Calculated properties

* W2VSi2C5 (space group P3m1, trigonal): HSE06 hybrid DFT DOS within ~0.2 eV of EF 0.219 states/eV per atom
* SnHg2Cd2S5 (space group Imm2, orthorhombic): r2SCAN-L average electron effective mass 0.19 mₑ
* Sc3Ga4Si2 (space group P-62m, hexagonal): HSE06 hybrid DFT V/N 17 Å^3/atom
* NaAu3ZrSe4 (space group P-43m, cubic): HLE16 computed minimum vertical band gap 1.730 eV
* Fe4HfSi3 (space group P4/mmm, tetragonal): SevenNet-0 (machine-learned potential) lowest optical-branch frequency at the BZ center (negative for an imaginary mode) 89.74 cm-1
* FePdNi (space group I4mm): mBEEF V/N 12 Å^3/atom
* SnHfSi2O8 (space group C2/m, monoclinic): DFT-LDA average electron effective mass 0.44 mₑ
* InSbO3 (space group R3m, rhombohedral): DFT (PBEsol) elastic constant C13 39.41 GPa, elastic constant C33 93.12 GPa, elastic constant C44 16.36 GPa, ν_VRH 0.359, longitudinal wave speed cL in a polycrystal 4.311 km/s, aggregate shear-wave velocity VS 2.021 km/s
* KAuS (space group Pnma, orthorhombic): r2SCAN meta-GGA density 4.784 g/cc, mean NN distance 2.601 Å, a-axis length 10.42 Å, cell length b 6.059 Å, cell length c 5.895 Å, average Au-site bond length (2 nearest neighbors) 2.329 Å
* Zn2GeSiSbP3 (space group P1): r2SCAN meta-GGA (remark: doubtful) total (electronic + ionic) dielectric constant 13
* Si4C3Ge (space group Pmm2, orthorhombic), ε_biax = -1% in the (001) plane: DFT (PBEsol) (remark: without LO-TO splitting) top zone-centre optical mode 807 cm-1
* MgHg4STe4 (space group Imm2, orthorhombic), ε_[001] = -2%, uniaxial: DFT (PBEsol) (remark: without LO-TO splitting) top zone-centre optical mode 317 cm-1